Compound; Space group; Case; Functional; Remark; Result
trigonal Ti₂Co₄Al₃; P3̄m1; neutral Co vacancy (8-fold site), 36-atom simulation cell, with respect to the elemental phases; PBEsol; -; E_f 0.90 eV
rhombohedral ordered Zr₀.₂₅Ti₀.₇₅Te₂; R3̄m; -; LDA (VWN); -; average DOS within approximately ±0.4 eV of the Fermi level 0.531 states/eV per atom
(110) tetragonal Y₃Ag₂Al surface; P4/mmm; thickness t = 10.1 Å; PET-OMAD-S (machine-learned potential); -; surface formation energy 1.01 J/m²
tetragonal Pt₅Pd₂Zn; I4/mmm; Au dopant on a Pt site (next to 8 Pt and 4 Zn), substitution level 1/25; HSE06; -; average DOS within approximately ±0.4 eV of the Fermi level 0.692 states/eV per atom
(101̄0) trigonal Y₂Cu₆Al surface; P3̄m1; thickness t = 13.9 Å; r2SCAN; doubtful; average DOS within approximately ±0.2 eV of the Fermi level 0.563 states/eV per atom
Ir4Co; R-3m; -; PBEsol; -; incompressibility 349 GPa
Zr6Al2InN3; Cmcm; -; r2SCAN; -; theoretical bandgap energy 0.00 eV
Co₂AlSi; -; (110)-oriented film, roughly 8 angstroms thick, using the ordered phase's crystallographic axes, outermost aluminum atoms replaced by zinc; GAM; -; magnetic moment 0.26 Bohr magnetons per atom
trirutile-type NiTa₂O₆; -; As dopant on a Ni site, substitution level 1/4; SOGGA; -; "total spin magnetic moment of the cell 4.998 μ_B; highest spin magnetic moment among all atomic sites 1.384 μ_B"
Ca3YAl8; P3m1; Na substituting for Ca (next to 12 Al and 4 Ca), 1 in 9; r²SCAN+D3(BJ); -; average DOS within approximately ±0.4 eV of the Fermi level 0.466 states/eV per atom
triclinic Ni₅SbGe₂S₈; P1; near pair; HSEsol; doubtful: it includes the strain energy of another functional's geometry; defect–defect interaction energy (negative if attractive) -1.718 eV
(010) orthorhombic In₂MnTeO₈ surface; Cmmm; thickness t = 10.4 Å; r²SCAN+rVV10; -; CBM depth below vacuum 6.56 eV
CaMgCu; P-62m; (10-10) surface, 19.5 Å film; r2SCAN; -; "mean NN distance 2.860 angstrom; extent of the slab's atomic coordinates along the surface normal 18.35 angstrom; shortest interatomic distance 2.711 angstrom"
YSc5S6; C2/m; (010) surface, 11.0 Å film; PBEsol; doubtful; average DOS within approximately ±0.2 eV of the Fermi level 0.435 states/eV per atom
Ni6Cu3Sn2Sb; P-3m1; Li substituting for Ni (next to 4 Cu, 1 Sb and 3 Sn), 1 in 24; r2SCAN; -; average DOS within approximately ±0.4 eV of the Fermi level 0.507 states/eV per atom
trigonal Sr₆RhGa₂; P31m; Pb dopant on a Ga site, substitution level 1/6; HSE06; -; energy of substitution -0.86 eV
(100) monoclinic InGa₃Al₂As₆ surface; C2; thickness t = 18.2 Å; HSE06; -; theoretical Eg (direct) 1.537 eV
(112̄0) trigonal CoCu₂Al₃ surface; P3m1; thickness t = 6.8 Å; HSE06; doubtful: it includes the strain energy of another functional's geometry; surface formation energy 1.30 J/m²
LaPd8In2; P-1; (010) surface, 18.5 Å film; AM05; -; workfunction 4.35 eV
(001) orthorhombic NaCuF₃ surface; Pnma; thickness t = 10.7 Å; PBEsol+U; doubtful: the run may have ended in a false, metastable or unconverged electronic or spin state; highest spin magnetic moment among all atomic sites 0.000 μ_B
(112̄0) rhombohedral SrAg₂Zn surface; R3m; thickness t = 4.5 Å; r²SCAN+rVV10; -; workfunction 3.49 eV
Sc2Zn2Sn; P4/mbm; neutral Sn vacancy, 30-atom cell, from the pure elements; r²SCAN+SOC; doubtful: it includes the strain energy of another functional's geometry; E_f 2.57 eV
(100) orthorhombic YVO₃ surface; -; thickness t = 8.4 Å; HSE06; -; magnetic moment 0.40 Bohr magnetons per atom
orthorhombic TiTaNi₂Si₂; Amm2; neutral Si vacancy (14-fold site), 24-atom supercell; optB86b-vdW; -; average DOS within approximately ±0.4 eV of the Fermi level 0.685 states/eV per atom
L12 PdCu₃; Pm3̄m; Bi dopant on a Cu site, substitution level 1/24; HSE06; -; average DOS within approximately ±0.4 eV of the Fermi level 0.184 states/eV per atom
Ti₂InN MAX phase; -; Sn dopant on an In site, substitution level 1/8; r2SCAN; -; average DOS within approximately ±0.4 eV of the Fermi level 0.516 states/eV per atom
orthorhombic Y₂Au₃Ga₄Al; C222; Zn dopant on a Ga site (site 3 of 3), substitution level 1/12; r2SCAN; -; energy of substitution 0.37 eV
rhombohedral Sc₃Zr₂N₄; R3̄m; -; r²SCAN+SOC; -; average DOS within approximately ±0.2 eV of the Fermi level 0.315 states/eV per atom
Zr3Si2Ge; C2/c; -; r2SCAN; -; "crystallographic density Dx 6.196 g/cc; mean NN distance 2.604 angstrom; cell length a 8.476 angstrom; b 10.00 angstrom; lattice parameter c 5.364 angstrom; β (conventional cell) 108.5 °"
trigonal Rh₂Ga₂Ge; P3̄m1; -; AM05; -; average DOS within approximately ±0.2 eV of the Fermi level 0.530 states/eV per atom
(100) tetragonal Co₃Si surface; I4/mmm; thickness t = 7.1 Å; HSE06; doubtful; workfunction 4.31 eV
triclinic ordered Al₀.₂₅Ga₀.₇₅P₀.₂₅As₀.₅Sb₀.₂₅; P1; -; mTASK; -; theoretical bandgap energy 1.60 eV